At the r2SCAN + Landauer transport level, the W/S/W sandwich with bcc (110) leads and an S coverage of 3.5 atoms/nm² (listed in order from bottom to top, close-packed rows aligned in plane) (remark: this method missed its lab check on sharp joins of pure metals; an idealized interface) shows an area-specific resistance of 0.602 fΩ m², a ⟨R⟩, average electron reflection probability of 32.5 % and a ballistic Landauer conductance per unit area of 0.5403 ×10¹⁵ S/m².